When the gas-phase dissociative ionization e⁻ + Nb(NMe2)2 → Nb(NMe2)⁺ + NMe2 + 2 e⁻ is calculated with r2SCAN-D4//ωB97X-D3(BJ) (remark: not checked against measurements), the thermodynamic threshold energy at 0 K is 9.49 eV.

We ran CCSD(T)//ωB97X-D3(BJ) on the gas-phase dissociative electron attachment e⁻ + BH(OH)2 → B(OH)2 + H⁻ (remark: not checked against measurements) and found that its thermodynamic threshold energy at 0 K is 3.80 eV.

When the gas-phase ion-pair formation e⁻ + Pt(MeCp)Me3 → PtMe3⁺ + MeCp⁻ + e⁻ is calculated with r2SCAN-D4//ωB97X-D3(BJ) (remark: not checked against measurements), the thermodynamic threshold energy at 0 K is 7.99 eV.

We ran CCSD(T)//ωB97X-D3(BJ) on the gas-phase dissociative electron attachment e⁻ + BMeEt → BEt + CH3⁻ (remark: not checked against measurements) and found that its thermodynamic threshold energy at 0 K is 3.05 eV.

When the gas-phase ion-pair formation e⁻ + SnMe(CF3) → Sn(CF3)⁺ + CH3⁻ + e⁻ is calculated with ωB97M-V//ωB97X-D3(BJ) (remark: not checked against measurements), the thermodynamic threshold energy at 0 K is 10.07 eV.

When the gas-phase dissociative electron attachment e⁻ + MoMe2 → MoMe⁻ + CH3 is calculated with r2SCAN-D4//ωB97X-D3(BJ) (remark: not checked against measurements), the thermodynamic threshold energy at 0 K is 1.85 eV.

When the WCl<sub>2</sub>Br⁺ + Cl + 2e⁻ channel in electron ionization of gaseous WCl<sub>3</sub>Br is calculated with B2GP-PLYP-D3(BJ)//ωB97X-D3(BJ) (remark: not checked against measurements; a ground state's spin is unsure), the thermodynamic threshold energy at 0 K is 11.96 eV.

We ran ωB97M-V//ωB97X-D3(BJ) on the gas-phase electron-impact dissociative ionization NbBr<sub>4</sub> + e⁻ → Br⁺ + NbBr<sub>3</sub> + 2e⁻ (remark: not checked against measurements) and found that its thermodynamic threshold energy at 0 K is 15.03 eV.

We ran r2SCAN-D4//ωB97X-D3(BJ) on the gas-phase dissociative ionization e⁻ + SrBr → Sr + Br⁺ + 2 e⁻ (remark: not checked against measurements) and found that its thermodynamic threshold energy at 0 K is 15.84 eV.

We ran B2GP-PLYP-D3(BJ)//ωB97X-D3(BJ) on the gas-phase dissociative ionization e⁻ + HfCl3(Me-amd) → HfCl2(Me-amd)⁺ + Cl + 2 e⁻ (Me-amd: N,N'-dimethylacetamidinato) (remark: not checked against measurements) and found that its thermodynamic threshold energy at 0 K is 10.63 eV.

When the gas-phase dissociative electron attachment e⁻ + AlH(NMe3) → Al(NMe3) + H⁻ is calculated with r2SCAN-D4//ωB97X-D3(BJ) (remark: not checked against measurements), the thermodynamic threshold energy at 0 K is 2.31 eV.

When dissociative electron attachment to gas-phase HfHCl<sub>3</sub> yielding HfCl<sub>3</sub>⁻ + H is calculated with r2SCAN-D4//ωB97X-D3(BJ) (remark: not checked against measurements), the thermodynamic threshold energy at 0 K is 2.06 eV.

We ran ωB97M-V//ωB97X-D3(BJ) on the gas-phase dissociative ionization e⁻ + Hf(MeCp)Me(OMe) → HfMe(OMe) + MeCp⁺ + 2 e⁻ (remark: not checked against measurements; a ground state's spin is unsure) and found that its thermodynamic threshold energy at 0 K is 12.36 eV.

When the gas-phase DEA process e⁻ + Mo(O<sub>2</sub>CH) → Mo + O<sub>2</sub>CH⁻ is calculated with CCSD(T)//ωB97X-D3(BJ) (remark: not checked against measurements), the thermodynamic threshold energy at 0 K is 0.23 eV.

We ran B2GP-PLYP-D3(BJ)//ωB97X-D3(BJ) on the gas-phase dissociative ionization e⁻ + HOI → IO⁺ + H + 2 e⁻ (remark: not checked against measurements) and found that its thermodynamic threshold energy at 0 K is 13.68 eV.

When the gas-phase dissociative ionization e⁻ + Mo(OMe)3 → Mo(OMe)2 + OCH3⁺ (rearranged) + 2 e⁻ is calculated with ωB97M-V//ωB97X-D3(BJ) (remark: not checked against measurements; a ground state's spin is unsure), the thermodynamic threshold energy at 0 K is 11.00 eV.